Computed values

neutral In–P bond hydrolysis in In(OH)2(H2O)–PH2 (InP cluster model) in water, 3 extra explicit H2O, pure water, hydrolysis reaction
functional: PBE0-D3(BJ)/SMD//B3LYP-D4
remark: this method missed its lab check; includes the metal's uptake of water; the metal may hold too few waters
ΔG of the reactant complex vs. separated reactants (25 °C): -6.9 kJ mol⁻¹
free energy of TS1 (H transfer) relative to isolated reactants at 25 °C: 67.5 kJ mol⁻¹
Gibbs free energy of the intermediate (bond intact, no new ligand other than water on the metal) relative to the separated reactants at 25 °C: 33.9 kJ mol⁻¹
G(product complex) − G(separated reactants) at 25 °C: 32.0 kJ mol⁻¹

gallium phosphide (GaP), P-site B, charge -2, defect conc. 1E20 cm-3, w/o free-carrier scattering
functional: PBEsol (partly with r2SCAN force constants) + T-matrix and Boltzmann transport
remark: the same calculation in r2SCAN missed its lab check on dopants that give free carriers; the defect's scattering is probably a little low
mean phonon-defect scattering rate at 0.5 THz (force-constant perturbation only): 0.0010 ns⁻¹
mean phonon-defect scattering rate at 1 THz (force-constant perturbation only): 0.029 ns⁻¹
mean phonon-defect scattering rate at 1.5 THz (force-constant perturbation only): 0.20 ns⁻¹
mean phonon-defect scattering rate at 2 THz (force-constant perturbation only): 2.6 ns⁻¹
mean phonon-defect scattering rate at 3 THz (force-constant perturbation only): 38 ns⁻¹

COOH* dissociation to CO2* and H* on Mo/Si-terminated t-MoSi2(110)
functional: r2SCAN+rVV10//rev-vdW-DF2
remark: the same calculation in rev-vdW-DF2 missed its lab check
activation barrier relative to the adsorbed reactant: 0.88 eV

a-SiO2 (4.1 OH/nm²), C atom (in a molecule with no bond to the surface; bonded to 3 H and N; one of 8 alike) of intact adsorbed Sn(NMe2)4, areal coverage of 0.69 per square nanometer
functional: PBEsol ΔSCF on r2SCAN+rVV10 geometries
remark: its lab check passed, but had no case like this; one small patch, and a learned potential made the glass; the surface is metastable, as it has a lower form; at best metastable, as a reacted form is lower
C 1s core ionization energy (relative to the vacuum level of the surface with no adsorbate, calibrated using one experimental peak): 291.49 eV

vacancy-compensated Sr-doped Hf0.5Zr0.5O2 (monoclinic, P21/c) with 6.25% Sr on cation sites and 3.12% vacancies on O sites, in-plane lattice fixed to the polar phase's (001) plane at -2% biaxial strain, most stable orientation of this phase, one Hf15Zr15Sr2O62 special quasirandom structure
functional: HSE06 on r2SCAN+rVV10 geometries
remark: not checked against measurements
calculated VBM–CBM gap (counting any defect levels): 5.40 eV

Ge-doped tetragonal Hf0.5Zr0.5O2 (P42/nmc) with 6.25% of the cation sites substituted, in-plane lattice fixed to the polar phase's (111) plane at -2% biaxial strain, most stable orientation of this phase, one Hf15Zr15Ge2O64 special quasirandom structure
functional: HSE06 on r2SCAN+rVV10 geometries
remark: not checked against measurements; the tetragonal cell is distorted, and is tetragonal only on average
highest occupied level relative to that of the polar Pca2_1 film, aligned at the anions: -0.05 eV
CBM position referenced to the CBM of the polar Pca21 film, using anion alignment: 0.15 eV

gas-phase SiH2Cl2 activation by Ru(CO)3 through oxidative addition to yield Ru(SiH2Cl)Cl(CO)3
functional: CCSD(T)//ωB97X-D3(BJ)
remark: the same calculation in ωB97M-V missed its lab check on transition metals' reaction enthalpies
ΔH of reaction at 298 K: -175.5 kJ mol⁻¹

gaseous AlCl2(OSiMe3), name: dichloro(trimethylsiloxo)aluminium
functional: r2SCAN-D4//ωB97X-D3(BJ)
remark: not checked against measurements
VIE: 9.70 eV
adiabatic ionization energy: 9.07 eV
adiabatic electron affinity (EA_a): 1.16 eV
vertical electron detachment energy of the anion: 2.57 eV

diamond cubic Si (Fd-3m), Ta on Si's site, net spin 0 μB at charge +1 and 1 μB at charge 0
functional: HSE06
remark: such values missed their lab check
reorganisation energy λ for q = +1, starting at the q = 0 equilibrium geometry: 0.13 eV
reorganisation energy λ for q = 0, starting at the q = +1 equilibrium geometry: 0.51 eV

amorphous 3:2:1 indium-gallium-zinc oxide, In atom (bonded to 6 O; 3.53 Å from the defect) at an O vacancy (charge +2; the missing O was bonded to 2 In, 1 Ga and 1 Zn; nearest metals Zn at 2.5 Å, In at 2.8 Å, Ga at 2.8 Å, In at 3.3 Å and In at 3.5 Å)
functional: LAK on r2SCAN geometries
remark: such values missed their lab check, which had only other elements; a learned potential made the glass; includes a lasting rearrangement of the glass
QCC C_Q for In-115: 199 MHz

pseudomorphic Co overlayer on Ru(0001)
functional: r2SCAN+rVV10
remark: this method missed its lab check on wetting
monolayer binding energy per adatom, relative to atoms in vacuum, for the first ML (> 0 if bound): 4.86 eV
energy of the substrate-capped first monolayer relative to the uncapped overlayer, per film atom: 0.40 eV

the reaction HCOOH* → HCO* + OH* on Ru(10-15) precovered with 0.6 cymene per nm², 1.69 nm² cell, cymene: p-cymene
functional: harmonic transition-state theory on RPBE//rev-vdW-DF2
remark: the search may have missed a lower arrangement of the layer; any barrier to entering the layer is left out
log₁₀ of the reaction probability per gas-surface collision at 300 °C, without blocking by the layer: -4.8

the reaction Mo(PhEt)2* + O* → Mo(cyclo[C(CHCH3)CHCHCHCHCH])(PhEt)* + OH* on Mo(321), PhEt: ethylbenzene
functional: RPBE//rev-vdW-DF2
remark: this method puts whole depositions too far uphill; close to its periodic image, so may depend on the cell's size
ΔE of reaction with adsorbates at infinite separation: 0.56 eV

substitutional nitrogen impurity (N_O) in amorphous InGaZnO4, Fermi level at E_c, μ referenced to ½E[N2] and ½E[O2]
functional: r2SCAN
remark: a learned potential made the glass; not checked against measurements, and a related check on crystals missed; a single hole may be bound too weakly
standard deviation of the formation energy over sites, charge state 0: 0.21 eV

intermetallic Zr3Al (No. 221), no deviation from stoichiometry
functional: r2SCAN + transition-state theory with r2SCAN vibrations
remark: this method missed its lab check on diffusion in compounds; leaves out a mechanism that could be faster; a lower path may exist
activation energy for net-transport (non-tracer) diffusion of whole formula units at 300 °C: 3.94 eV
common logarithm of the net-transport formula-unit diffusivity (not a tracer diffusivity) in cm²/s at 100 °C: -51.4
common logarithm of the net-transport formula-unit diffusivity (not a tracer diffusivity) in cm²/s at 300 °C: -32.8
common logarithm of the net-transport formula-unit diffusivity (not a tracer diffusivity) in cm²/s at 400 °C: -27.6
D_0(formula unit), net transport, not tracer: 80 cm²/s
formula-unit diffusion activation volume for net mass transport, not tracer diffusion: 0.64 atomic volumes

Ta(NMe2)5 adsorbed on bare Rh(111), coverage 1.01 per nm², reacted: split into TaC8H24N4 (on Rh) and C2H6N (on Rh), 1 Ta-N bond opened
functional: vdW-DF2
remark: the same calculation in r2SCAN+rVV10 missed its lab check; other products may be lower
ΔE_ads, reactive, from the gas phase (exothermic < 0): -0.87 eV

CH3F adsorbed on Si-terminated tetragonal WSi2(112)
functional: rev-vdW-DF2
intra-adsorbate C–H bond length: 1.10 Å
intra-adsorbate C–F bond length: 1.41 Å

alpha-Al2O3 (No. 167), interstitial O, charge +2, spin 1, about C1 symmetry, nucleus: Al with 6 O at 1.77 to 1.94 Å, 1.87 Å from the atom with the most spin
functional: HSE06
remark: a lower, rearranged state exists; the ground state is unsure
net unpaired spin inside the atomic Voronoi polyhedron: -0.001 electrons
PAW-sphere s spin population of the atom: -0.002 electrons
p-orbital spin population in the atom's PAW sphere: -0.001 electrons
d-projected spin magnetization within the atom's PAW sphere: 0.002 electrons

the Cu adatom on fcc Cu(210), ideal cut
functional: r2SCAN
remark: this method missed its lab check; this ideal face wouldn't be stable in equilibrium
migration barrier along [001]: 0.75 eV
barrier height for migration crosswise to [001]: 0.88 eV

Heusler AlScCu2
functional: RPBE + Boltzmann transport
remark: the same calculation in r2SCAN missed its lab check
phonon-limited electron mean free path at 295 K, calculated as ρλ divided by the phonon-limited resistivity: 8.42 nm
current-weighted electron MFP at 295 K: 9.27 nm

gas-phase reaction CF3CHO → CF3 + HCO
functional: r2SCAN-D4//PBE0-D3(BJ)
remark: not checked against measurements
molar reaction enthalpy at 298 K: 317.7 kJ mol⁻¹

initially bare W(110), then modified (added H: 4.7 per nm²), recoil ejection of H from the surface, kick along the outward normal to the H atom, which has 3 H-W bonds to the surface and is outermost, 0.85 nm² cell at 0 K
functional: RPBE on r2SCAN geometries
remark: the same calculation in r2SCAN missed its lab check on differences between elements' cohesive energies
unrelaxed removal energy of neutral H (all atoms fixed): 2.89 eV

isolated neutral Rb–Mo diatomic system, most stable electronic state found, plus sign indicates excess positive charge on the Mo side
functional: scalar-relativistic r2SCAN
remark: the basis may hold a barely bound electron too tightly
dipole moment with the atoms 0.35 Å apart: -2.08 D

rutile SnO2, Sn-site In paired with interstitial H, charge state 0, C1 symmetry
functional: HSE06 at r2SCAN's lattice
H–O bond length at the defect: 0.978 Å
d(H···O) from the defect H to the closest acceptor it faces: 2.093 Å

gaseous RuH(CO)⁺, triplet, cation of: carbonylhydridoruthenium
functional: ωB97X-D3(BJ)
internuclear separation R(Ru–H): 1.553 Å
internuclear separation R(Ru–C): 1.884 Å
angle C-Ru-H: 78 deg

orthorhombic Hf0.5Zr0.5O2(100)/amorphous SiO2 stack, O atom (bonded to 2 Hf at 2.03 to 2.17 Å and 1 Zr at 2.16 Å; 5.7 Å into the orthorhombic Hf0.5Zr0.5O2 from the interface) in a stack
functional: HSE06 ΔSCF
remark: atoms' shifts narrowly missed their lab check; one small model of the interface; the alloy is an ordered stand-in
O 1s photoelectron peak shift in binding energy, zeroed at the mean line within the orthorhombic Hf0.5Zr0.5O2 film: -0.23 eV

amorphous ternary oxide containing indium and gallium in a mole ratio of 1 to 2, In atom (bonded to 4 O and 1 H; to 5 O without the defect; 1.98 Å from the defect) at an O vacancy holding one H (charge +1; as H on metal; the missing O was bonded to 4 In; nearest metals In at 2.1 Å, In at 2.2 Å, In at 2.3 Å, Ga at 3.3 Å and In at 3.6 Å)
functional: LAK on r2SCAN geometries
remark: such values missed their lab check, which had only other elements; a learned potential made the glass
QCC C_Q for In-115: -365 MHz

yttrium iridium boride (YIr3B2) (No. 191), at the r2SCAN equilibrium geometry
functional: PBEsol + Boltzmann transport with a constant relaxation time
remark: the same calculation in r2SCAN missed its lab check on Hall coefficients for a constant mean free path; so anisotropic that a polycrystal's value can lie far from the mean
low-field ordinary Hall constant at 295 K for a field applied along the a direction (positive if hole-like): 2.43 ×10⁻¹⁰ m³/C
ordinary Hall coefficient R_0 in the low-field limit (T = 295 K, H ∥ c, negative for electrons): -6.92 ×10⁻¹⁰ m³/C
295 K ordinary Hall coeff. (low field, avg. over directions, − for electrons, + for holes): -0.688 ×10⁻¹⁰ m³/C

formation of cyclo[CH(SiH)CHCHCHCH]* and H* from cyclo[CH(SiH2)CHCHCHCH]* on the CoSi(100) facet with Co/Si termination
functional: rev-vdW-DF2
Si-H bond length in the transition state (breaking bond): 2.54 Å
magnitude of the imaginary vibrational wavenumber at the saddle point, slab kept rigid: 245 cm⁻¹
q_Bader(ads) at the TS: -0.17 e
ZPE(TS) − ZPE(reactant state): -0.07 eV

amorphous ternary oxide containing indium and gallium in a mole ratio of 3 to 1, O atom (bonded to 2 In and 1 Ga; 3.46 Å from the defect) at interstitial H (charge -1; as a hydroxyl; nearest metals In at 2.6 Å, Ga at 2.6 Å, In at 2.8 Å, In at 2.8 Å and In at 3.1 Å)
functional: r2SCAN
remark: not checked against measurements; a learned potential made the glass; it may ionize in a larger cell; metals trap two of the electrons, and in HSE06 such forms are almost never as stable as charge +1; includes a lasting rearrangement of the glass; without the cell's charged background, about 0.2 eV higher per unit of positive charge; with the core hole its sign may differ
O 1s binding energy shift without final-state effects, relative to the O average in the defect-free film: -0.64 eV
O 1s binding energy shift in the initial-state approximation, relative to the same atom without the defect: -0.33 eV

aqueous cleavage of the Ge-Si bond of GeH-Si at a corner of a ten-atom cage cut from silicon and capped with H, as on a (111) face, with Si elsewhere (a cluster model of SiGe) by OH⁻, direct reaction in 1 M etchant without forming an adduct, 3 extra explicit solvent waters
functional: ωB97M-V/C-PCM//B3LYP-D4
remark: this method missed its lab check; the change with temperature is unreliable; ωB97M-V's barriers for Ge and SiGe are far above those from measured etch rates
log₁₀(k_TST/s⁻¹) per bond (80 °C, [etchant] = 1 M): -6.9

clean monoclinic ZrO2(-111) surface, surface Zr atom (bonded to 6 O, and to N of the adsorbate; 0.9 Å below the adsorbate-free surface's top heavy atom; one of 2 alike) beside intact adsorbed Hf(NMe2)4, areal coverage of 0.75 per square nanometer
functional: HSE06 ΔSCF on r2SCAN+rVV10 geometries
remark: its lab check passed, but had no case like this; less sure for a transition metal in a compound
XPS chemical shift of Zr 3d5/2 from the substrate component: -0.28 eV